Q: What does DFT (r2SCAN) give for NbRuP (F-43m)?
A: The minimum optical phonon frequency ω_min at the Γ point (imaginary modes negative) is 245.2 cm^-1, the average ε∞ is 19.35, the κl,avg (300 K) is 34.48 W/m-K, the lattice thermal conductivity (κxx + κyy + κzz)/3 at 300 K with one isotope per element is 36.57 W/m-K, the direction-averaged n(0) is 4.399 and the signed birefringence (nε − nω) is 0.000.